First-principles data

Calculations on SrPd2Sb (R-3m) with LDA+SOC (remark: doubtful: it includes the strain energy of another functional's geometry) yield a formation energy of -0.7 eV per atom.

Calculations on HgP$_{2}$ (Pna2$_{1}$) with HSE06 yield a formation energy of 0.0 eV per atom.

With TM, we obtain for Mg$_{4}$SSe$_{3}$ (Amm2) a formation energy of -1.3 eV per atom.

Calculations on Cu$_{2}$AgC$_{3}$N$_{3}$S$_{3}$ (Cm) with HSE06 yield a formation energy of 0.1 eV per atom.

With r²SCAN, we obtain for Sr$_{2}$Sc$_{2}$Si$_{2}$O (I4/mmm) a formation energy of -1.5 eV per atom.

With GGA-PBEsol, we obtain for TiSi$_{3}$Ge$_{4}$ (Pm) a formation energy of 0.1 eV per atom.

Calculations on ZnCd$_{2}$STe$_{2}$ (P3m1) with LDA yield a formation energy of -0.4 eV per atom.

With LDA, we obtain for LiZrPdGa (F$\bar{4}$3m) a formation energy of -0.7 eV per atom.

With r²SCAN, we obtain for Ca4PbTe5 (I4/mmm) a formation energy of -1.6 eV per atom.

Calculations on PtGaAgZn (P4mm) with PET-MAD-S 1.6 (machine-learned potential) yield a formation energy of -0.2 eV per atom.

Calculations on SrAgI$_{5}$Br (P1) with GGA-PBEsol yield a formation energy of -0.9 eV per atom.

With optB86b-vdW, we obtain for Sn$_{3}$PtS$_{6}$Se$_{2}$ (P3m1) (remark: doubtful: it includes the strain energy of another functional's geometry) a formation energy of -0.5 eV per atom.

Calculations on Y2InGe (Amm2) with GGA-PBEsol yield a formation energy of -0.7 eV per atom.

With OFR2, we obtain for PdNi$_{5}$ (P$\bar{6}$m2) a formation energy of 0.1 eV per atom.

With r²SCAN, we obtain for Sc$_{3}$Cu$_{2}$Zn (P4/mmm) a formation energy of -0.3 eV per atom.

With HSE06, we obtain for Zr$_{2}$P$_{2}$TeSe (Imm2) a formation energy of -1.1 eV per atom.